Simulation summary

Q: What does r2SCAN+rVV10 with HSE06 band edges give for K(110) on an antifluorite-structured Li2O(110) substrate?
A: The n-type Schottky barrier is 2.57 eV.

Task: estimate the HSE06+SOC result for In0.375Ga0.625As0.25P0.75/GaAs on GaAs(001).
Answer: electron barrier from In0.375Ga0.625As0.25P0.75 into GaAs -0.089 eV, hole barrier from In0.375Ga0.625As0.25P0.75 into GaAs -0.305 eV, calculated bandgap of In0.375Ga0.625As0.25P0.75 1.698 eV and calculated bandgap of GaAs 1.304 eV

Q: What does r2SCAN+rVV10 give for Au(001) on Y2SiO5(−111) (X2 oxyorthosilicate structure) (remark: this method failed a lab check: a work of adhesion's change between two substrates)?
A: The work of separation is 1.06 J/m2, the work of adhesion (limited to the metal's work of cohesion) is 1.06 J/m2 and the contact angle (CA) is 104 degrees.

Q: What does r2SCAN+rVV10 give for P-4m2 CdZnTe2(100) [zincblende (110)] on P63mc BeO(10-10)?
A: The work of separation is 0.50 J/m2, the shortest interfacial contact distance is 2.41 Å and the interface dipole potential is 0.29 eV.